First-principles data

[DFT-HSE06] cubic diamond (carbon), C(i)-C(i) pair, charge -1, spin 1/2, about C1 symmetry, nucleus: C with 3 C at 1.49 to 1.54 Å, with the most spin: smallest-magnitude principal value of the ¹³C hyperfine tensor = 208 MHz, intermediate-magnitude principal value of the ¹³C hyperfine tensor = 210 MHz, largest-magnitude principal value of the ¹³C hyperfine tensor = 321 MHz, core polarisation term of the ¹³C isotropic HFCC = -40.9 MHz
[DFT-HSE06] SiO2 on Si(001) under 1.5% biaxial compression, O atom (bonded to 2 Si at 1.61 to 1.63 Å with an angle of 166°; 1.6 Å from the defect's centre; 0.4 Å into the amorphous SiO2 from the interface) at a Si dangling bond (backed by two Si and one O) (charge 0; spin moment 1 μB; 0.8 Å into the Si from the interface) in a stack (remark: one small model of the interface): q_O (IAO, ground state) = -0.90 e
[transition-state theory on PBEsol] a single Rh adatom at a B step (with a triangular microfacet), with Si in every second site of its edge, of Rh(111) (remark: the same calculation in r2SCAN+rVV10 missed its lab check on barriers; the added element's arrangement is assumed; the prefactor is assumed, and may be tenfold off): per-path rate constant for interlayer exchange down the step at 25 °C = 2.8e+08 s⁻¹, per-path rate constant for interlayer exchange down the step at 100 °C = 1.7e+09 s⁻¹, per-path rate constant for interlayer exchange down the step at 250 °C = 1.3e+10 s⁻¹, per-path rate constant for interlayer exchange down the step at 400 °C = 4.2e+10 s⁻¹
[DFT-HSE06] sapphire (aluminum(III) oxide), N(O)-V(Al) pair, charge -3, spin 1/2, about C1 symmetry, nucleus: O with 3 Al at 1.76 to 1.85 Å, 2.7 Å from the atom with the most spin: ¹⁷O principal hyperfine coupling constant (smallest in magnitude) = -5.47 MHz, ¹⁷O principal hyperfine coupling constant (middle by magnitude) = -5.49 MHz, largest-magnitude principal value of the ¹⁷O hyperfine tensor = -13.8 MHz, core-polarization contribution to the ¹⁷O isotropic hyperfine coupling constant = 1.85 MHz